We ran r2SCAN meta-GGA on Zn3TeS2 [Cc, #9] and found that its largest principal value of the r2SCAN BTE lattice thermal conductivity tensor at 300 K is 14.77 W/m-K and its r2SCAN gain in phonon thermal conductivity at 300 K with all elements monoisotopic is 6.2 %.